| Compound | Symmetry | Case | Theory | Remark | Result |
|---|---|---|---|---|---|
| WO3 | No. 14 | gold substituting for tungsten (Au_W) | HSE | spin-orbit coupling matters here, and is left out; less sure for a partly filled d or f shell; the host's gap is unsure | transition level above valence band (0/-3) 1.82 eV; transition level below conduction band (0/-3) 1.35 eV |
| gaseous TiCl3(NHtBu) | - | name: (tert-butylamido)trichlorotitanium | binary-encounter-Bethe (BEB) theory on G0W0 levels//ωB97X-D3(BJ) | not checked against measurements | total electron-impact ionization cross section at 70 eV 27.4 Å²; total electron-impact ionization cross section at 100 eV 26.5 Å²; total electron-impact ionization cross section at 200 eV 20.9 Å²; total electron-impact ionization cross section at 500 eV 12.2 Å²; total electron-impact ionization cross section at 1000 eV 7.35 Å² |
| SiO2 (amorphous) on MoS2 (monolayer) | - | S atom (bonded to 3 Mo at 2.36 to 2.37 Å; 0.7 Å from the defect's centre; 1.7 Å into the monolayer MoS2 from the interface) at an S vacancy (charge -1; spin moment 1 μB; 1.5 Å into the monolayer MoS2 from the interface) in a stack | PBEsol ΔSCF on HSE06+D3(BJ) geometries | atoms' shifts narrowly missed their lab check; one small model of the interface; the mean of any spin-split line; includes a wider rearrangement of the stack; atoms move off their sites | core-level S 2p binding-energy shift (relative to the same atom without the defect) -0.37 eV |
| reaction of H2SO4 with Al(OH)2(H2O)–NHAl(OH)2(H2O) (model compound for AlN) that cleaves the Al–N linkage in aqueous solution | - | 3 further explicit waters, etchant at 1 mol/L, its parts already together, a path on which the metal first binds the new group | LC-ωPBE-D3(BJ)/SMD//B3LYP-D4 | this method missed its lab check; includes the metal's uptake of water; the metal may hold too few waters; forms with a further bridge, which can be much lower, were left out | Gibbs energy of the reactant complex relative to the separated reactants (25 °C) -77.8 kJ/mol; Gibbs energy of the first transition state relative to the separated reactants (Al-O forms, 25 °C) -35.8 kJ/mol; Gibbs energy of the second transition state relative to the separated reactants (Al-N breaks and H transfer, 25 °C) -19.7 kJ/mol; Gibbs energy of the product complex relative to the separated reactants (25 °C) -125.5 kJ/mol |
| V_O with 2 added H near the a-La2O3/a-HfO2 interface | - | 0.5 Å into the amorphous HfO2 from interface 1 | TASK | one site in one model; a metastable level in HSE06; the glass itself may hold the carrier; its depth differs with its charge; the same calculation in HSE06 missed its lab check | transition level above valence band of amorphous La2O3 (+1/0) 0.72 eV |
| Si etch reaction in which OH⁻(aq) accompanied by N(CH3)4⁺(aq) cleaves the Si-Si bond of the model cluster SiHF2-SiH3 | - | 3 further explicit waters, etchant at 1 mol/L, its parts already together, associative path | ωB97M-V/SMD//B3LYP-D4 | this method missed its lab check | Gibbs energy of the intermediate relative to the separated reactants (adduct, 25 °C) -65.3 kJ/mol; Gibbs energy of the second transition state relative to the separated reactants (Si-Si breaks and H transfer, 25 °C) -14.0 kJ/mol; Gibbs energy of the product complex relative to the separated reactants (25 °C) -181.3 kJ/mol |
| Li and Zr co-doped wurtzite GaN (8.33% and 16.7% of cation sites, respectively) | - | stress-free, one quasi-random Ga36Zr8Li4N48 cell | LDA | not checked against measurements | static permittivity perpendicular to c (at fixed strain) 11.34; static permittivity along c (at fixed strain) 14.07 |
| wurtzite AlN | P63mc | Co on Al's site, charge +1, spin 5/2, about C3v symmetry, nucleus: Al with 4 N at 1.89 Å, 4.99 Å from the atom with the most spin | HSE | - | quadrupole coupling eQVzz/h of ²⁷Al 0.83 MHz; field-gradient asymmetry η 0.00; net spin on the atom (in its Voronoi cell) 0.000 electrons |
| amorphous InGaZnO_x (In/Ga/Zn molar ratio 1/4/1) | - | In atom (bonded to 4 O; 3.81 Å from the defect) at an O vacancy holding one H (charge -1; as H on metal; the missing O was bonded to 3 Ga; nearest metals Ga at 1.5 Å, Ga at 2.1 Å, Ga at 2.4 Å, Ga at 3.7 Å and Ga at 3.8 Å) | LAK on r2SCAN geometries | such values missed their lab check, which had only other elements; a learned potential made the glass; metals trap two of the electrons, and in HSE06 such forms are almost never as stable as charge +1 | quadrupole coupling C_Q of ¹¹⁵In 167 MHz |
| amorphous InGaZnO_x (In/Ga/Zn molar ratio 1/1/2) | - | O atom (bonded to 1 In, 1 Ga and 2 Zn; 2.99 Å from the defect) at an O vacancy holding one H (charge -1; as H on metal; the missing O was bonded to 2 In and 2 Zn; nearest metals Zn at 1.9 Å, In at 2.1 Å, Zn at 2.7 Å, In at 3.0 Å and Ga at 3.2 Å) | LAK on r2SCAN geometries | such values missed their lab check; a learned potential made the glass; metals trap two of the electrons, and in HSE06 such forms are almost never as stable as charge +1 | quadrupole coupling C_Q of ¹⁷O 1.82 MHz |
| gaseous SnMeEt | - | name: ethyl(methyl)tin | binary-encounter-Bethe (BEB) theory on G0W0 levels//ωB97X-D3(BJ) | this method missed its lab check | peak total electron-impact ionization cross section 14.5 Å² |
| ZrHfO4 | No. 65 | interstitial cobalt (Co_i) | r2SCAN with HSE06 band edges | a lower state may be missing; such peaks were too low in GaN | emission peak if radiative (hole capture at charge +1) 1.85 eV |
| gaseous CaF | - | name: calcium monofluoride | binary-encounter-Bethe (BEB) theory on Hartree-Fock orbitals with an ωB97M-V threshold | this method missed its lab check | peak total electron-impact ionization cross section 5.25 Å² |
| missing Se atom near the interface between an amorphous Al2O3 overlayer and monolayer WSe2 | - | 1.6 Å into the monolayer WSe2 from interface 1 | HSE06+D3(BJ) | one site in one model; includes a wider rearrangement of the stack; this method missed its lab check | transition level above valence band of monolayer WSe2 (0/-1) 1.23 eV |
| polar o-Hf0.5Zr0.5O2 with 6.25% of the cations replaced by Ho and 1.56% of the O sites left vacant as compensation | - | stress-free, one quasi-random Hf15Zr15Ho2O63 cell, uniform polarization reversal through the tetragonal structure | r2SCAN+rVV10 | this method missed its lab check; real films switch at far lower fields | intrinsic coercive field from the path's steepest slope (forward) 10.7 MV/cm; intrinsic coercive field from the path's steepest slope (backward) 8.4 MV/cm |
| 6-atom Al cluster on TiN(111) terminated by a complete F layer at the positions of the next N layer | - | lowest form found, unreacted with the surface | r2SCAN+rVV10 | this method missed its lab check; the intact adatom is only metastable; a larger cell may hold a lower, longer shape; rests on an intact structure that is metastable against reacting with the surface; an idealized termination | energy to detach one atom as an isolated adatom 1.94 eV |
| clean C54-TiSi2(001) | - | N atom (bonded to 2 C and Ta; N-C 1.45 Å, N-Ta 1.98 Å) of intact adsorbed Ta(NMe2)5, coverage 0.64 per nm² | r2SCAN ΔSCF on r2SCAN+rVV10 geometries | not checked against measurements; the thin slab distorts; the surface is metastable, as it has a lower form; at best metastable, as a reacted form is lower; the hole is probably overscreened in this small cell; a charge-transfer final state, so the main line may lie higher | core-level N 1s binding-energy shift (relative to N bonded to 2 C and Ta in gaseous Ta(NMe2)5, 1.45, 1.45 and 1.98 Å from its heavy neighbours, after adding the adsorbate-free surface's work function) -0.12 eV; final-state (screening) part of the N 1s shift (relative to N bonded to 2 C and Ta in gaseous Ta(NMe2)5, 1.45, 1.45 and 1.98 Å from its heavy neighbours, after adding the adsorbate-free surface's work function) -1.08 eV |
| unsupported (111) nanosheet comprising 6 cationic layers of m-ZrO2 (P21/c) | - | bare, doped with 2 N for O and 1 O vacancy per 49 Å² cell, dopants in the second cation layer | r2SCAN+rVV10 | not checked against measurements; includes a lasting rearrangement of the host; includes a move of the O vacancy to the surface; the k-mesh can miss a band edge | ionisation energy (face near the dopants) 6.27 eV; ionisation energy (far face) 6.96 eV; electron affinity (face near the dopants) 2.48 eV; electron affinity (far face) 3.17 eV; calculated band gap (counting any surface states) 3.79 eV |
| the aqueous conversion of [Ta(C2H4O2)(OH)4]⁻ (octahedral, singlet, ligand bound by 2 alcohol O) to [Ta(C2H5O2)(OH)5]⁻ (octahedral, singlet, ligand bound by 1 alcohol O, protonated at alcohol O) | - | balanced by liquid water; ligand, in any protonation state: ethylene glycol | ωB97M-V/SMD//B3LYP-D4 with 12 explicit outer waters and a learned potential's vibrations | not checked against measurements; unsure by about 10 kJ/mol | standard Gibbs energy change at 25 °C 19.0 kJ/mol |
| Re diffusion along the Σ3(111)[1-10] symmetric tilt GB in bcc Mo | - | - | r²SCAN | this method missed its lab check | energy of the substitutional Re above the most stable state of Re there 0.00 eV; energy of the pair of substitutional Re and a vacancy on Mo sites above the most stable state of Re there 0.93 eV; energy of the Re interstitial or interstitialcy above the most stable state of Re there 1.06 eV |
| cubic Y2O3 | Ia-3 | N on O's site next to a vacancy of Y, charge +1, spin 1/2, on the Y site with 6 O at a mean 2.28 Å, about C1 symmetry, nucleus: N with 2 O at 1.36 Å and 2 Y at 2.87 to 2.94 Å, part of the defect and with the most spin | r2SCAN on HSE06 geometries | - | quadrupole coupling eQVzz/h of ¹⁴N 4.97 MHz; net spin on the atom (in its Voronoi cell) 0.633 electrons |
| bixbyite In2O3 | No. 206 | zinc substituting for indium paired with nitrogen substituting for oxygen (Zn_In–N_O), charge +1, spin 1/2, on the In site with 6 O at a mean 2.19 Å, about C1 symmetry, nucleus: Zn with 5 O at 2.02 to 2.15 Å, part of the defect, 2.34 Å from the atom with the most spin | PBEsol on HSE06 geometries | - | quadrupole coupling eQVzz/h of ⁶⁷Zn 25.8 MHz; net spin on the atom (in its Voronoi cell) 0.025 electrons |
| hydroxylated monoclinic HfO2 (-111) facet with 2.3 terminal OH and 2.3 μ-OH groups per nm² | - | C atom (bonded to 3 H and C; one of 8 alike) of intact adsorbed Hf(OiPr)4, coverage 0.57 per nm² | HSE06 ΔSCF on r2SCAN+rVV10 geometries | its lab check passed, but had no case like this | core-level C 1s binding energy (from the vacuum level of the adsorbate-free surface, calibrated to one measured line) 289.53 eV |
| extra Cu atom at an interstitial site near the amorphous HfO2/amorphous In3GaZn2O8 interface | - | 0.5 Å into the amorphous In3GaZn2O8 from interface 2, bonded to 4 O + 1 Zn at charge +3, bonded to 2 O + 1 Zn at charge +1 | HSE | one site in one model; shallow levels aren't counted; includes a wider rearrangement of the stack | stable charge with the Fermi level at the VBM of amorphous In3GaZn2O8 3 e; stable charge with the Fermi level at the CBM of amorphous In3GaZn2O8 2 e |